Computed values

| crystal | symmetry | method | result |
|---|---|---|---|
| Cl6F2Sr | P-1 | r²SCAN+rVV10 | computed least direct gap 2.00 eV |
| Ba7Bi3O2 (barium bismuth oxide) | I4/mmm | r²SCAN+rVV10 | permittivity at 633 nm (ε1) 10; permittivity at 633 nm (ε2) 4.6 |
| RbKCaF4 (rubidium potassium calcium fluoride) | I4mm | r²SCAN | nearest neighbours (Ca–F) 2.20 Å; nearest neighbours (K–F) 2.61 Å; nearest neighbours (Rb–F) 2.63 Å |
| Ca4FeO24Si8Zn3 | P1 | r²SCAN+U | elastic constant (C24) -18.5 GPa; elastic constant (C25) -1.4 GPa; elastic constant (C26) 13.8 GPa; elastic constant (C34) -10.5 GPa; elastic constant (C35) -15.5 GPa; elastic constant (C36) 2.5 GPa |
| Ca2AuZn4Ge3 | P-4m2 | r²SCAN | states at the Fermi level 0.23 per eV per atom |
| CsLiSO4 (caesium lithium sulphate) | Pnma | r²SCAN | mean Bader basin volume (Cs) 36.0 Å³; mean Bader basin volume (Li) 3.0 Å³; mean Bader basin volume (S) 3.4 Å³; mean Bader basin volume (O) 17.2 Å³ |
| alpha-triphosphorus pentanitride | C2/c | r²SCAN | electrons per atom (filled shells, P 3p) 1.4; band centre from the valence band top (filled shells, P 3p) -7.23 eV; electrons per atom (filled shells, N 2p) 4.3; band centre from the valence band top (filled shells, N 2p) -4.07 eV |
| Ti-Fe-Pt compound Ti5Fe4Pt | P4/mmm | r²SCAN | net spin moment (with spin-orbit coupling) 2.07 μB per formula unit |
| ZrSnSb (zirconium tin antimonide) | Fddd | r²SCAN | mean interband ε2 from 800 to 2500 nm 32 |
| Sr2TiPd4Sb3 (strontium titanium palladium antimonide) | P-4m2 | r²SCAN | resistivity times mean free path along worst axis 48.1 ×10⁻¹⁶ Ω m²; spin polarisation of current -29 % |
| Zn6P5 (zinc phosphide) | R-3c | r²SCAN | mean Bader charge (Zn) 0.64 e; mean Bader charge (P) -0.76 e |
| Na3Pb2US6 (sodium lead uranium sulfide) | C2/m | r²SCAN | formation energy -1.30 eV per atom |